Simulation summary

Crystal, Space group, System, Theory, Remark, Result
CaTiO3 (perovskite), -, "(001) film at +1% biaxial strain, space group P1, pseudocubic axes a ≤ b", r²SCAN+rVV10, not checked against measurements; functionals disagree on how polar it is, average polar displacement of Ti along a 0.056 Å; average Ti polar off-centering along b 0.049 Å; average polar displacement of Ti along c 0.002 Å
"OH,H-co-terminated Si(100)-(2×1), one OH and one H per dimer, with same-side placement of every OH in the row", -, "etch step (*Si)2(*SiH)Si(OH) + H2O(g) → (*Si)(*SiH)Si(OH)2 + *SiH (H2O breaking the Si-Si back bond), 1.18 nm² cell", transition-state theory on ωB97M-V//r²SCAN+rVV10, r2SCAN+rVV10 missed its lab check on barriers, "log10 of the rate per vacant site in s⁻¹ for barrier crossing from the gas phase, 1 Torr and 25 °C -15.1; log10 of the rate per vacant site in s⁻¹ for barrier crossing from the gas phase, 1 Torr and 250 °C -7.8; log10 of the rate per vacant site in s⁻¹ for barrier crossing from the gas phase, 1 Torr and 600 °C -3.8; log10 of the first-order rate constant in s⁻¹ for reaction of the adsorbed reactant at 25 °C -14.0; log10 of the first-order rate constant in s⁻¹ for reaction of the adsorbed reactant at 250 °C -2.7; log10 of the first-order rate constant in s⁻¹ for reaction of the adsorbed reactant at 600 °C 3.3"
a-SiO2 with 4.1 surface OH sites per nm², -, "etch step (*O)SiF3 + H2S(g) → *OH + SiF3(SH)(g) (H2S breaking the last Si-O back bond; once the site has reacted with 2 HF), at the Si that starts bonded to F at 1.56, F at 1.57, F at 1.57 and O at 1.60 Å, whose 1.60 Å bond breaks, 1.45 nm² cell", HSE06-D3(BJ)//r²SCAN+rVV10, "not checked against measurements; one patch of a glass that a learned potential made; one site of one small amorphous model; the surface is metastable, as it has a lower form", pre-reaction adsorption energy (negative = favorable) -0.45 eV; E_rxn (non-interacting products minus non-interacting reactants) 0.87 eV; reaction energy ΔE at the most favourable site found (isolated reactants to isolated products) 0.68 eV; energy of reaction from infinitely separated reactants to surface-bound products prior to desorption 0.36 eV
Cl interstitial in amorphous In-Ga-Zn-O (In:Ga:Zn = 5:1:3), -, "charge -1, as a chloride ion, with Cl bonded to Zn at 2.49 Å, Zn at 2.72 Å, In at 2.74 Å", r2SCAN, a learned potential made the glass, highest harmonic vibrational frequency of the defect atoms (host fixed) 243 cm⁻¹; Bader partial charge on that chlorine -0.70 e
formation of 2 N* from surface-bound N2 on the (110) facet of Mo with CN already adsorbed at an areal density of 5.3 nm⁻², -, 1.12 nm² cell, r²SCAN+rVV10//rev-vdW-DF2, "the same calculation in rev-vdW-DF2 missed its lab check on clean surfaces' barriers; the layer rearranges into a higher form than its reference, and a lower one may exist; any barrier to entering the layer is left out", E_TS − E(gas-phase reactant) -0.02 eV
amorphous Ga-Zn-O with Ga:Zn = 2:1, -, "O atom (bonded to 3 Ga; 2.75 Å from the defect) at an O vacancy holding two H (charge 0; as two H on metals; the missing O was bonded to 3 Ga; nearest metals Ga at 1.6 Å, Ga at 2.2 Å, Ga at 3.1 Å, Zn at 3.2 Å and Ga at 3.3 Å)", r2SCAN, not checked against measurements; a learned potential made the glass; with the core hole its sign may differ, "initial-state O 1s core-level binding energy shift relative to the O average in the defect-free film 0.18 eV; O 1s BE shift (initial state only, same atom, defective minus pristine) -0.09 eV"
CuAl2, I4/mcm, Al on Cu's site, RPBE + dilute-defect thermodynamics, not checked against measurements, "apparent activation energy of defect formation at 300 °C in the perfectly stoichiometric compound 0.57 eV; E_f^eff (300 °C, 0.2 at.% excess Al) 0.00 eV; E_f^eff (300 °C, 0.2 at.% excess Cu) 1.15 eV"
the reaction CHNH2* → NH2* + CH* on Al/Sc-terminated Al3Sc(111), -, -, rev-vdW-DF2, not checked against measurements, reaction energy with each species adsorbed separately -0.40 eV
"4.5×10²⁰ cm⁻³ Ge-doped SiC (polytype 3C, F-43m, Si-site dopant fraction 0.926%)", -, "periodic array of neutral dopants, at the undoped r2SCAN lattice, no spin-orbit coupling", LAK on r²SCAN geometries, not checked against measurements, host-band free-carrier density normalised to the dopant density 0.00
"clean (010)-oriented NiSi surface (Pnma convention, b shorter than a and c)", -, "surface Ni atom (bonded to 5 Si, and to Zr of the adsorbate; 1.3 Å below the adsorbate-free surface's top heavy atom) beside intact adsorbed ZrCl4, coverage 0.89 per nm²", RPBE ΔSCF on r²SCAN+rVV10 geometries, "its lab check passed, but had no case like this; the thin slab distorts; the surface is metastable, as it has a lower form; a bond of the surface opens", Ni 2p3/2 binding energy shift relative to the substrate peak -0.46 eV
S in place of one Pt atom 4.0 Å below the Si-terminated PtSi(011) surface, -, axes b < a < c, rev-vdW-DF2, this method missed its lab check on pure metals, formation energy of substitutional S on the Pt site relative to H2S(g) − H2(g) and Pt(s) 2.76 eV
zircon-type HfSiO4, -, "V(Si) center, net spin 3 μB at charge +1 and 2 μB at charge 0", r2SCAN, the same atoms are lower as another defect; the spin is unsure, ΔQ in the one-dimensional configuration coordinate diagram (+1/0) 2.74 amu^½ Å; peak atomic displacement for the +1/0 charge-state pair 0.28 Å
methylated silica glass (SiCOH) with three Si atoms for every two methyl groups (simulation cell Si27C18O45H54), -, "reaction Si-CH3 + HCl → Si-Cl + CH4 of one molecule with one Si-CH3 bond, at one 1.84 Å bond picked as typical, with the attacked Si bonded to 3 O and 1 C, and the leaving C to 3 H and 1 Si at angles of 111°, 111° and 111° to the bond", r²SCAN+rVV10, "barely checked against measurements; the glass is a bond-switching model; probably about 0.2 eV too low, to judge by coupled cluster on molecules", ΔE‡ (relative to the separated gas molecule and glass) 1.66 eV; activation energy E_a from the lowest-energy pre-reaction state at the bond 1.91 eV
anosovite-type Ta3N5, -, -, rev-vdW-DF2, not checked against measurements, "Δ_fH at T = 298 K, harmonic, referenced to Ta(s) + N2(g) at p(N2) = 1 bar -1.163 eV per atom"
interstitial H in amorphous Ga-Zn oxide (Ga:Zn = 5:1), -, 174-atom sample no. 4, DD-PBE0, "a learned potential made the glass; the activation energy is too high, to judge by measurements", "percolation threshold energy for long-range hopping above the most stable site, charge state +1 1.70 eV"
amorphous InGaZnO4 (cooled at 270 K/ps), -, "O atom (bonded to 1 In and 3 Zn; 2.85 Å from the defect) at interstitial H (charge +1; as a hydroxyl; nearest metals Ga at 2.4 Å, Zn at 2.4 Å, Zn at 2.6 Å, Zn at 2.9 Å and Zn at 3.2 Å)", r2SCAN, "not checked against measurements; a learned potential made the glass; without the cell's charged background, about 0.2 eV higher per unit of positive charge; with the core hole its sign may differ", "initial-state O 1s core-level binding energy shift relative to the O average in the defect-free film 0.49 eV; O 1s BE shift (initial state only, same atom, defective minus pristine) 0.09 eV"
gas-phase dissociative ionization e⁻ + Ga(MeCp)Me → GaMe⁺ + MeCp + 2 e⁻, -, -, r²SCAN-D4//ωB97X-D3(BJ), not checked against measurements, 0 K thermochemical threshold energy 8.99 eV
Al diffusion along the coincidence interface of Cu(111) with Ta-terminated WC-type TaN(0001), -, "matched at 4:3 surface cells, rotated by 30°, TaN strained by -0.6% and -0.6%", PBEsol, the same calculation in r2SCAN missed its lab check; an idealized interface; may depend on the cell's width, "minimum activation energy over directions, referenced to bulk diffusion -0.73 eV; lowest grain-boundary diffusion activation energy relative to bulk, including the segregation energy -0.83 eV"
amorphous In-Ga-Zn oxide (In:Ga:Zn = 4:2:3), -, "O atom (bonded to 2 In, 1 Ga and 1 Zn at 1.87 to 2.38 Å), defect-free, quenched sample 2", r2SCAN, such values missed their lab check; a learned potential made the glass, ¹⁷O quadrupole coupling constant (C_Q) -2.45 MHz; EFG asymmetry parameter η 0.84
tetragonal (P42/nmc) Hf0.5Zr0.5O2 with Gd on 12.5% of the cation sites and compensating vacancies on 3.12% of the O sites, -, "stress-free, one quasi-random Hf14Zr14Gd4O62 cell", HSE06, "the same calculation in r2SCAN+rVV10 missed its lab check; the tetragonal cell is distorted, and is tetragonal only on average; nearer to cubic than to tetragonal", "tr(ε^S)/3 (static, relative) 30.3; lowest principal low-frequency permittivity at constant strain, electronic plus ionic 25.6; middle principal static relative permittivity at fixed strain 30.5; maximum principal static dielectric constant, strain-clamped 34.7"
the reaction CH2NH* → CHNH* + H* on Ru(0001), -, -, rev-vdW-DF2, not checked against measurements, reaction energy with each species adsorbed separately -0.48 eV
amorphous In-Ga-Zn-O (In:Ga:Zn = 3:2:1), -, "In atom (neighbours O at 2.10, 2.16, 2.17, 2.19 and 2.22 Å; nearest metal Zn at 2.94 Å; 4.79 Å from the defect) at an O vacancy (charge +1; the missing O was bonded to 3 In and 1 Ga; nearest metals In at 1.6 Å, Ga at 2.0 Å, In at 2.5 Å, In at 2.7 Å and Zn at 3.3 Å)", LAK on r²SCAN geometries, not checked against measurements; a learned potential made the glass; it may ionize in a larger cell; the isotropic part lacks core polarization; this form is never the stable one in HSE06, isotropic hyperfine interaction with the indium-115 nucleus 262 MHz; principal hyperfine parameter A_ii of ¹¹⁵In (smallest in magnitude) 260 MHz; principal value of A(¹¹⁵In) with the second-largest magnitude 262 MHz; ¹¹⁵In hyperfine coupling tensor principal component (largest in magnitude) 263 MHz
hydroxylated wurtzite ZnO(0001) surface with 5.6 OH per nm² in bridge sites, -, "O atom (bonded to H and C, and to Zn of the surface; donating an H bond to O) of intact adsorbed MeOH, coverage 0.92 per nm²", PBEsol ΔSCF on r²SCAN+rVV10 geometries, the slab has an unscreened polarization field; the slab's own field lowers the top's lines by roughly 0.2 eV against the substrate's; a bond of the surface opens, "O 1s BE (vs. E_vac of the adsorbate-free surface, one-point calibration to experiment) 536.03 eV; O 1s binding energy shift relative to the substrate peak 2.50 eV"
m-HfO2(010) with TiN(001) top and bottom electrodes and 7.5 additional O atoms per nm², -, Hf atom (bonded to 6 O at 1.96 to 2.23 Å; 3.0 Å into the monoclinic HfO2(010) from the electrode's outer plane) in a stack, r2SCAN, one small model of the interface, Bader atomic charge Q_B(Hf) in the electronic ground state 2.70 e; number of electrons gained by the core-ionized atom in bands within ~1 eV of E_F 0.09